{"formula": "IrPt6AuSi4", "sg": "P-43m", "xc": "r²SCAN", "ρ [g/cc]": 14.89, "cohesion energy [eV atom⁻¹]": 5.93, "DOS at E_F [per eV per atom]": 0.347}
{"formula": "C40 TiSi2(10-11) surface", "sg": "P6_222", "xc": "r²SCAN", "remark": "on (10−11), next to Ti", "kinetic barrier to dissociative adsorption of H2 gas with the r2SCAN meta-GGA [eV]": 0.12, "r²SCAN barrier height ΔE‡ for dissociating adsorbed H2 [eV]": 0.33, "energy of the H2 dissociation transition state with the r2SCAN functional [eV]": 0.12}
{"formula": "Cs3 Ta1 Te4(111) surface", "sg": "Pnma", "xc": "r2SCAN+rVV10", "specific surface energy [J/m2]": 0.23}
{"formula": "Ge1 Mo2 O5", "sg": "C2/c", "xc": "r2SCAN+U", "magnetic moment per atom [μ_B/atom]": 0.00}
{"formula": "KNa(HNO3)4(NO3)2", "sg": "P1", "xc": "r2SCAN+rVV10", "modulus of elasticity in shear [GPa]": 5, "Young modulus [GPa]": 14}
{"formula": "La2 Mn1 O4", "sg": "P4_2/ncm", "xc": "r2SCAN+U", "modulus of elasticity in shear [GPa]": 44, "Young modulus [GPa]": 119}
{"formula": "CdSiP2 chalcopyrite", "xc": "HSE", "N_v*K* for holes (HSE06)": 1.0, "smallest principal hole effective mass (HSE06) [mₑ]": 0.32, "m_h* in the heaviest direction (HSE06) [mₑ]": 0.56, "minimum vertical separation between the two highest valence bands near the VBM (HSE06) [eV]": 0.19, "assured valence-band Fermi surface complexity factor N_v*K* from HSE06": 0.9, "assured DOS mass m_d* for holes from HSE06 [mₑ]": 0.43}
{"formula": "Bi8 O19 Sr8", "sg": "P2_1/m", "xc": "r2SCANh", "calculated electronic band gap E_g with SOC included [eV]": 1.89, "ρ [g/cc]": 6.53, "energy above the convex hull of competing phases [meV/atom]": 15}
{"formula": "HfSiO4", "sg": "I41/amd", "case": "interstitial H", "xc": "r²SCAN", "E_b of one added H atom [eV]": -3.30, "volume change on inserting one H atom [Å³]": 2.2, "change in total magnetic moment of the cell on adding one H atom [μB]": 1}
{"formula": "Al1 Cu1 S2(01-11) surface", "sg": "P3m1", "xc": "r2SCAN+rVV10", "remark": "may be polar", "specific surface energy [J/m2]": 0.59}
{"formula": "CrB6O12", "sg": "R-3", "case": "double counting: following, kelvin: 600", "xc": "r2SCAN+DMFT at 600 K", "magnetic-ion share of the DMFT DOS at the gap edge where that share is smaller (0 if gapless or if a wide band sets the gap) [%]": 0.00}
{"formula": "Hf2 In2 N3 Ta2", "sg": "P-3m1", "xc": "r²SCAN", "cell volume per atom [Å³/atom]": 14.6}